| formula | space group | method | DOS within ~0.2 eV of EF [states/eV per atom] | electron spin polarization in an energy window around EF [%] | largest local magnetic moment (spin contribution) [Bohr magnetons] |
|---|---|---|---|---|---|
| Ba2TiVO6 | P4/mmm | LDA | 0.264 | 36.12 | 0.550 |